Computed values

| compound | theory | Mg-O bond length to the leaving ligand in the reactant [angstrom] | total WMBO to the leaving ligand | compliance-based force constant of the bond that breaks [N/m] | Bader charge of the leaving ligand in the reactant [e] | De (frozen fragment geometries) [kJ mol⁻¹] |
|---|---|---|---|---|---|---|
| gas-phase reaction MgCl(OMe) → MgCl + OMe | PBE0-D3(BJ) | 1.749 | 0.30 | 380 | -0.88 | 378 |